Computed values

* Ni2La3SrO8 (space group Amm2): r2SCAN+U B0 154 GPa
* Ag5CuCa6 (space group Cmmm): r²SCAN B0 40 GPa
* CrAl2InS6 (space group C2/c): r²SCAN B0 79 GPa
* Pt3Pd2W (space group Cmmm): r²SCAN B0 256 GPa
* IrNi2MgB (space group P4/mmm): r²SCAN B0 189 GPa
* CuMgF5 (space group C2/c): r²SCAN B0 90 GPa
* RuGd3O7 (space group Cmcm): r²SCAN B0 148 GPa
* Ru3MoP2 (space group Pmc21): r²SCAN B0 272 GPa
* V6AgO15 (space group Cm): r2SCAN+U B0 90 GPa
* SnPt2LaSi (space group P4/nmm): r²SCAN B0 132 GPa
* ZnMg3Y4 (space group P4/mmm): r²SCAN B0 48 GPa
* GaScY2C (space group P4/mmm): r²SCAN B0 91 GPa
* Y4BSe3 (space group Cmmm): r²SCAN B0 80 GPa
* FeRhCu (space group P4/nmm): r²SCAN B0 192 GPa
* BPS4 (space group I222): r2SCAN+rVV10 B0 20 GPa
* Pt4PdFe (space group P4/mmm): r²SCAN B0 235 GPa